Mn_Ga in Ga8As7P (F-43m) (16e (0.13, 0.13, 0.13), under optimal growth conditions for forming this defect) was studied in r²SCAN with HSE06 band edges (remark: further charges may be stable), where its E_form (EF at midgap) equals 0.70 eV.
Within r2SCAN, La2CuZnO6 (R-3) is found to have an elastic shear modulus of 60.2 GPa, a tensile modulus of 161 GPa and an elastic anisotropy index Aᵁ of 0.19.
Within r²SCAN with HSE06 band edges, Ta_Mg in Mg2TaN3 (C2/m) (2d site at (0, 0.5, 0.5)) (remark: further charges may be stable) is found to have an E(3+/2+) - E_VBM of 2.11 eV and an E(2+/+) - E_VBM of 2.12 eV.
Within r2SCAN, Mg5Au3In (P63/mcm) is found to have a main component Vzz of the EFG tensor at Au of -10.8 ×10²¹ V/m², a ηQ(Au) of 0.99, an absolute value of eQV_zz/h at the gold nucleus of 143 MHz and a highest pure quadrupole resonance frequency of gold of 82.2 MHz.